Calculated properties

We ran transition-state theory on rev-vdW-DF2//r2SCAN+rVV10 on the reaction [C2H3O2]* + Ru(dmbd)(CO)3 → [C2H3O2]Ru(dmbd)(CO)2* + CO (Ru(dmbd)(CO)3 = tricarbonyl(2,3-dimethylbutadiene)ruthenium) at a full inhibitor layer of acetic acid (bound by AcOH → C2H3O2* + ½ H2; 6.7 per nm²), less one molecule per cell, on clean Cu(111) surface (A = 1.48 nm², P = 10 Pa) (remark: not checked against measurements; an unconfirmed saddle; with estimated vibrations) and found that its log10 of the net rate per site in s⁻¹, ignoring competing reactions (150 °C) is -22.9, its log10 of the net rate per site in s⁻¹, ignoring competing reactions (250 °C) is -19.2 and its log10 of the net rate per site in s⁻¹, ignoring competing reactions (350 °C) is -16.7.
We ran r2SCAN on r2SCAN+rVV10 geometries on a surface Al atom (bonded to 2 F and 2 O; 1.6 Å below the surface's top heavy atom; one of 7 alike) of fluorinated α-Al2O3(0001), with 5.1 terminal F and 5.1 bridging F per nm² and found that its Bader charge of Al (ground state) is 2.50 e and its Bader charge of Al (with the core hole, counting its charge) is 3.02 e.
When Pca2₁ Hf0.5Zr0.5O2 with 6.25% Sc on cation sites, compensated by vacancies on 1.56% of O sites (film orientation (001), biaxial strain +2%, alloy model: one Hf15Zr15Sc2O63 SQS, domain state: single, tensor axes: 1 = long axis, 3 = P direction from the fluorite reference) is calculated with r2SCAN+rVV10 (remark: not checked against measurements), the piezoelectric constant d33,f of a clamped film (along its normal) is -5.42 pm/V.
When the gas-phase formation of Rh(CH3O)Cl2 and HCl from RhCl3 and CH3OH by protonolysis is calculated with collision-limit rate theory on ωB97M-V//ωB97X-D3(BJ) (remark: this method missed its lab check on rates; no saddle was found, and the real rate may be far lower; a ground state's spin is unsure), the log10 of an upper bound on the reaction probability per collision (100 °C, high-pressure limit) is -3.2, the log10 of an upper bound on the reaction probability per collision (200 °C, high-pressure limit) is -2.7, the log10 of an upper bound on the reaction probability per collision (300 °C, high-pressure limit) is -2.4 and the log10 of an upper bound on the reaction probability per collision (400 °C, high-pressure limit) is -2.1.